Simulation summary

- Na₂Cu₂ZrS₄(010) surface (No. 12), 5.5 Å thick film: AM05 electron affinity (EA) 3.09 eV
- ZrTe₂ (No. 12): vdW-DF3-opt1 density of states N(E) averaged over approximately E_F ± 0.2 eV 0.328 states/eV per atom
- SrPdNiZn(112̄0) surface (No. 160), 6.4 Å thick film: PBEsol computed energy band gap 0.00 eV
- chalcopyrite CuGaS₂, Al_{Cu} defect, substituted fraction x = 1/10: r2SCAN+D3(BJ) substitution energy 2.35 eV